* Zn₅MnHf₆ [Immm, orthorhombic], (001) surface plane, 20.5 Å film: r2SCAN+rVV10 calculated VBM–CBM gap 0.00 eV
* In3Ga3As5Sb [Pmm2], Bi substituting for Sb, 1 in 4: HISS (remark: doubtful) calculated largest energy gap near the Fermi level 0.421 eV, calculated E_LUMO − E_HOMO 0.421 eV
* ZnPtBa [P6₃/mmc, hexagonal], Al_Zn, 6.25% Al: r2SCAN meta-GGA mean density of states in a window of roughly ±0.4 eV centred on EF 0.418 states/eV per atom
* VCo5 [Cmmm], (100) surface, 8.7 Å film: vdW-DF-cx (remark: doubtful) vacuum work function 4.49 eV
* ZrHf₄S₈Te₂ [C2/m, monoclinic], two-dimensional crystal, 1 layer: r2SCAN+D3(BJ) electron affinity 4.99 eV
* Ga₄In₃P₃As₄ [R3m, rhombohedral], Ge_In (next to 4 As), 1 in 9: r2SCAN meta-GGA (remark: doubtful: the k-mesh, or the interpolation on it, may be too coarse) substitution energy E_sub 1.06 eV
* Ta4V5WC5 [P3m1]: GGA-PBEsol elastic constant C33 489.0 GPa, elastic constant C44 104.0 GPa, Poisson's ratio νH in the Hill approximation 0.267
* MgBi2Te4, Sn substituting for Bi in a sheet, 1 in 8: HSE06 hybrid DFT (remark: doubtful) net spin magnetic moment per cell 0.500 Bohr magnetons, highest spin moment of any atom 0.091 Bohr magnetons
* NiCo₂Fe [P4mm, tetragonal], (110) surface plane, 5.2 Å film: GGA-PBEsol specific surface energy 2.88 J/m²
* ScPd2AgGa2 [P-3m1], (11-20) surface, 8.8 Å film: HISS calculated VBM–CBM gap 0.00 eV
* Ta5Mo4 [P-3m1], V substituting for Ta (site 3 of 3), 1 in 20: GGA-PBEsol mean density of states in a window of roughly ±0.4 eV centred on EF 0.795 states/eV per atom
* CuPtSc [I4mm, tetragonal], (100) surface plane, 8.4 Å film: GGA-PBEsol mean density of states in a window of roughly ±0.2 eV centred on EF 0.471 states/eV per atom
* IrKS₂, thin film exposing the (112̄0) face, about 11 Å thick (on the ordered crystal's own axes), with Ag for the outermost K: r2SCAN meta-GGA electron affinity 4.46 eV
* LaPtAuSi2, (100) film, about 11 Å thick (on the ordered crystal's own axes), with Pd for the outermost Au: HISS+SOC vacuum work function 4.02 eV
* GaZn₂Y₃ [P3̄m1, trigonal], (101̄0) surface plane, 8.6 Å film: SOGGA vacuum work function 3.43 eV
* YAlCO [P63mc], (11-20) surface, 5.1 Å film: N12-SX calculated smallest valence-to-conduction band gap at the same k-point 1.374 eV
* Te₃As₄ [R3̄m, rhombohedral], P_As (3-fold site), 1 in 16: DFT-LDA substitution energy E_sub 0.28 eV
* Pt₃TeS₂Se₃ [P3m1, trigonal], neutral V_Se (site 1 of 3), 36-atom cell: r2SCAN+D3(BJ) mean density of states in a window of roughly ±0.4 eV centred on EF 0.241 states/eV per atom
* Mg₄BaGe₃ [P4/mmm, tetragonal], neutral Mg_Ge (8-fold site), 32-atom cell, from the pure elements: PET-MAD-S 1.6 (machine-learned potential) energy of formation 2.72 eV
* orthorhombic AlYO₃: AM05 calculated largest energy gap near the Fermi level 5.635 eV, calculated E_LUMO − E_HOMO 5.635 eV
* RuLaBa₂O₆ [P1̄, triclinic], Lu_Ba, 12.5% Lu: GGA-PBEsol (remark: not the ground state) length of lattice vector a 5.901 angstrom, b-axis lattice constant 5.968 angstrom, unit cell dimension c 6.003 angstrom, average nearest-neighbor distance at the 12-coordinate dopant site 2.850 angstrom, volume change per atom -2.130 %
* Cu₂La₂O₅ [Pbam, orthorhombic], vanadium incorporated on the La sublattice, 1 in 8: r2SCAN meta-GGA mean density of states in a window of roughly ±0.4 eV centred on EF 0.265 states/eV per atom
* tetradymite-type Sb₂SeTe₂, In_Sb, 1 in 14: r2SCAN+D3(BJ) substitution energy E_sub -0.77 eV
* NbZr₂Hf₂N₅ [I4mm, tetragonal], (110) surface plane, 4.5 Å film: HSE06 hybrid DFT mean density of states in a window of roughly ±0.2 eV centred on EF 0.368 states/eV per atom